First-principles data

SrAuPdSi2 in I-4m2 by hybrid DFT (HSE06) (remark: without LO-TO splitting) → top optical phonon 348 cm-1
monoclinic CoTlSi in P2_1/m, monoclinic by DFT (PBEsol) (remark: without LO-TO splitting) → top optical phonon 408 cm-1
orthorhombic Ca3Cu2 in Immm, orthorhombic by DFT (PBEsol) (remark: without LO-TO splitting) → top optical phonon 188 cm-1
L12-ordered Au3Cu by EAM (force field) (remark: without LO-TO splitting) → top optical phonon 170 cm-1
hexagonal V4InGaC2 in P-6m2, hexagonal by MACE-MPA-0 (machine-learned potential) (remark: without LO-TO splitting) → top optical phonon 547 cm-1
La4IrIn3 in Pmm2 by DFT (PBEsol) (remark: without LO-TO splitting) → top optical phonon 161 cm-1
SnPbSi2O8 in C2/m by DFT (r2SCAN) (remark: without LO-TO splitting) → top optical phonon 827 cm-1
tetragonal ZrTi2GeO8 in I-4, tetragonal by MACE-MPA-0 (machine-learned potential) (remark: without LO-TO splitting) → top optical phonon 714 cm-1
tetragonal NaTbO2 in I4_1/amd, tetragonal, (001) plane strained biaxially by +1% by PET-OMat-S (machine-learned potential) (remark: without LO-TO splitting) → top optical phonon 410 cm-1
tetragonal ZrNbRu in I4mm, tetragonal by DFT (PBEsol) (remark: without LO-TO splitting) → top optical phonon 256 cm-1
tetragonal Fr2KInH2F4 in I4/mmm, tetragonal, cell parameters taken from Fr2KBiH2F4 by DFT (r2SCAN) (remark: without LO-TO splitting) → top optical phonon 1533 cm-1
orthorhombic HfTaNbC2 in Imm2, orthorhombic, (001) plane strained biaxially by -1% by DFT (r2SCAN) (remark: without LO-TO splitting) → top optical phonon 652 cm-1
rhombohedral Zr4S7Te in R3m, rhombohedral, cell parameters taken from Sn4S7Te by hybrid DFT (HSE06) (remark: without LO-TO splitting) → top optical phonon 326 cm-1
Zr2WIn in P4/mmm by HISS (remark: without LO-TO splitting) → top optical phonon 236 cm-1
rhombohedral Cd6MgSe3Te4 in R3m, rhombohedral by SevenNet-l3i5+D3(BJ) (machine-learned potential) (remark: without LO-TO splitting) → top optical phonon 285 cm-1
Na2ThSb2 in P-3m1 by hybrid DFT (HSE06) (remark: without LO-TO splitting) → top optical phonon 177 cm-1